r2SCAN gives the lithium magnesium germanide Li₂MgGe (space group F4̄3m) a D_calc of 2.825 g cm⁻³, an average nearest-neighbor distance of 2.766 Å, a lattice parameter a of 6.387 Å and an average of the 8 shortest interatomic distances from the Ge site of 2.766 Å.

HSE06+BSE gives calcium titanate-type Al₂MgO₄ (+3.6% (001) biaxial strain) a 589 nm refractive index with excitonic contributions included of 1.831. Experimentally, unstrained Al2MgO4 (spinel, Fd-3m) has a refractive index of 1.719 (ceramic, at 546 nm).